{"compound": "HfPtS₃Se", "space_group": "Pm", "system": "isolated sheet, thickness of 2 layers", "method": "LDA", "remark": "doubtful", "VBM depth below vacuum [eV]": 6.29}
{"compound": "MnAu₂Sn₆", "space_group": "Immm", "method": "PBEsol+DMFT", "maximum dynamically screened moment of a d shell in the paramagnetic state [μB]": 2.687, "largest unscreened (instantaneous) d-shell local moment [μB]": 3.031}
{"compound": "andalusite (Al₂SiO₅)", "system": "Ge on the Si site (GeSi), 1-in-4 replacement", "method": "PBEsol", "energy of substitution [eV]": 3.55}
{"compound": "CaPd₇", "space_group": "Fm3̄m", "system": "Co on the Pd site (CoPd) (next to 12 Pd), 1-in-28 replacement", "method": "r²SCAN+rVV10", "remark": "doubtful", "spin polarization near E_F [%]": -22.45, "cell spin magnetic moment [μB]": 7.322}
{"compound": "MgPtNiAl (110)", "space_group": "F4̄3m", "system": "17.0 Å thick film", "method": "HSE03", "work function φ [eV]": 4.38}
{"compound": "NaAcPb₂S₄ (100)", "space_group": "I4/mmm", "system": "8.9 Å thick film", "method": "PBEsol", "VBM depth below vacuum [eV]": 4.37}
{"compound": "ordered MgYRh₂Sn₁.₅Si₀.₅", "space_group": "Cm", "method": "r2SCAN", "volume per atom [Å³ per atom]": 19.3}
{"compound": "Ba₂UCoO₆", "space_group": "Fm3̄m", "method": "HSE06", "remark": "doubtful: it includes the strain energy of another functional's geometry", "enthalpy of formation [eV per atom]": -2.77}
{"compound": "ordered Mg₀.₂₅Cd₀.₂₅Zn₀.₅S", "space_group": "P3m1", "system": "Ag on the Cd site (AgCd), 1-in-4 replacement", "method": "r2SCAN", "calculated largest energy gap near the Fermi level [eV]": 1.993, "calculated E_LUMO − E_HOMO [eV]": 0.000}
{"compound": "Hg4SeS3", "space_group": "Pm", "method": "LDA", "remark": "doubtful: it includes the strain energy of another functional's geometry", "mixing enthalpy with respect to Pnma HgS and Pnma HgSe [meV atom⁻¹]": 5.202}
{"compound": "Cd4Zn3S7", "space_group": "Imm2", "method": "Stillinger-Weber (force field)", "bulk modulus B_0 [GPa]": 71}
{"compound": "ordered RbMg₀.₅Cd₀.₅F₃ (110)", "space_group": "Fm3̄m", "system": "9.0 Å thick film", "method": "PBEsol", "VBM depth below vacuum [eV]": 7.01}
{"compound": "CsCaSbBr₆ (112̄0)", "space_group": "P312", "system": "3.7 Å thick film", "method": "HSE06", "calculated bandgap energy [eV]": 2.99}
{"compound": "MgHf₄N₅ (001)", "space_group": "I4/m", "system": "8.9 Å thick film", "method": "r2SCAN", "average distance from each atom to its closest neighbor [Å]": 2.160, "slab thickness between the outermost nuclei [Å]": 6.811, "separation of the closest pair of atoms [Å]": 2.062}
{"compound": "Sr₄Zn₃Si", "space_group": "Pmm2", "system": "Ga on the Zn site (GaZn) (site 1 of 3), 1-in-12 replacement", "method": "r2SCAN", "average DOS within approximately ±0.4 eV of the Fermi level [states/eV per atom]": 0.687}
{"compound": "Ni₃GeSe₄ (100)", "space_group": "I4̄2m", "system": "10.7 Å thick film", "method": "PBEsol", "average DOS within approximately ±0.2 eV of the Fermi level [states/eV per atom]": 0.709}